{"formula": "Sr2AgZn4Al3", "sg": "P-4m2", "xc": "r²SCAN", "resistivity times mean free path along worst axis [×10⁻¹⁶ Ω m²]": 19.4}
{"formula": "ScHfZn", "sg": "I4mm", "xc": "r²SCAN", "resistivity times mean free path along worst axis [×10⁻¹⁶ Ω m²]": 34.5}